We ran rev-vdW-DF2//r2SCAN+rVV10 on the reaction O-SiMe(OMe)2* + H2O → O-SiMe(OH)(OMe)* + MeOH (co-reactant's ligand exchange; following O-H* + SiMe(OMe)3 → O-SiMe(OMe)2* + MeOH; the grafted Si is bonded to one O of the surface) on OH-terminated amorphous SiO<sub>2</sub> (4.1 OH/nm²) (surface cell area 1.45 nm²) (remark: r2SCAN+rVV10 missed its lab check on barriers; one patch of a glass that a learned potential made) and found that its E<sub>a</sub> (relative to the adsorbed state) is 1.11 eV, its ΔE<sub>TS</sub> with reactants at infinite separation as reference is 0.63 eV and its activation energy of the reverse reaction starting from the adsorbed products is 0.80 eV. We ran r2SCAN+rVV10 on the reaction SnCl3* → SnCl2* + Cl* (decomposition of an adsorbed fragment; the group's Cl moves to a surface Si atom that is three or more bonds from its site, and its Sn atom bonds to a surface Si atom that is three or more bonds from its site) at the two atoms of one dimer (Si-SnCl3 and Si-Cl) on Si(001) 2×1 surface without co-adsorbates (surface cell area 2.36 nm²) (remark: this method missed its lab check on barriers; a higher saddle may lie on the way; the saddle covers only a later part of the step; the surface rearranged as it relaxed) and found that its activation barrier from the start of the path is 0.10 eV, its reverse barrier is 0.01 eV and its overall barrier height, largest energy difference between any state and a later, higher one is 0.10 eV.